Computed values

Task: estimate the DFT-r2SCAN result for MnIr4Ga3 (Pmmm, no. 47).
Answer: C44 72.7 GPa, C55 111 GPa and C66 115 GPa